Computed values

Formula; Case; Functional; Remark; Shortest bond length W-W [Å]; Longest bond length W-W [Å]; Bond length W-F (to the adsorbate) [Å]
bare W(110); "surface W atom (bonded to 10 W, and to F of the adsorbate; level with the adsorbate-free surface's top heavy atom; one of 5 alike) beside reacted SF4 (split into S (on W) and 4 × F (on W)), coverage 0.88 per nm²"; r2SCAN+rVV10; other products may be lower; 2.60; 3.22; 2.11